Simulation summary

Ta6NiPt3 (space group Amm2, orthorhombic); mBEEF; density of states N(E) averaged over approximately EF ± 0.2 eV 0.720 states/eV per atom
Sr2PdGe (space group Amm2, orthorhombic); LDA+SOC (remark: doubtful: it includes the strain energy of another functional's geometry); formation energy -0.62 eV per atom
Mg2Zn3Se4Te (space group R3m); TASK; calculated minimum vertical band gap 2.080 eV
pyrite-type PtN2, ε_biax = +2.4% in the (001) plane, all other strains zero; hybrid DFT (HSE06); calculated minimum vertical band gap 1.966 eV
TiIrAgAl6 (space group P4mm, tetragonal), in the TiIrCuAl6 lattice; DFT (r2SCAN); mean nearest-neighbour distance 2.538 Å; average nearest-neighbor distance at the 10-coordinate Ag site 2.659 Å
NaAlTe2 (space group R-3m, rhombohedral); MACE-MPA-0 (machine-learned potential) (remark: without LO-TO splitting); highest Γ-point phonon frequency 233 1/cm
1T-HfSe2, uniaxial strain ∥ [11-20]: -1.5%; rev-vdW-DF2; strain energy per atom 2.060 meV atom⁻¹; stress along the uniaxial loading direction (positive for tension) -1.744 GPa
BaPb2SnTe4 (space group P4/mmm, tetragonal); DFT-PBEsol; cell volume per atom 35.2 Å³ per atom